Calculated properties

* orthorhombic magnesium zinc telluride (Mg3ZnTe4) in Cmmm: r2SCAN ρ_calc 5.187 g/cc, mean NN distance 2.828 Å, a-axis lattice constant 8.462 Å, unit cell dimension b 11.67 Å, length of lattice vector c 4.205 Å, ⟨d⟩ from the Mg site to its 6 NNs 2.975 Å
* cubic aluminum indium nitride (Al3InN4) in Pm-3m: r2SCAN ρ_calc 5.450 g/cc, mean NN distance 2.125 Å, a-axis lattice constant 4.249 Å, ⟨d⟩ from the In site to its 6 NNs 2.125 Å
* half-Heusler YbPdBi: PBE ρ_calc 10.55 g/cc, mean NN distance 2.923 Å, a-axis lattice constant 6.749 Å, ⟨d⟩ from the Yb site to its 4 NNs 2.923 Å; vs observed: a = 6.59 Å (MgAgAs type)
* Co2Cu in P4/mmm: PBE ρ_calc 7.316 g/cc, mean NN distance 2.381 Å, a-axis lattice constant 4.037 Å, length of lattice vector c 2.527 Å, ⟨d⟩ from the Co site to its 4 NNs 2.381 Å